Computed values

| compound | symmetry | system | functional | density of states within about 0.2 eV of the Fermi level [states/eV per atom] |
|---|---|---|---|---|
| tetragonal LaCoSn6 | #123 | under an applied pressure of 1 GPa | r2SCAN meta-GGA | 0.781 |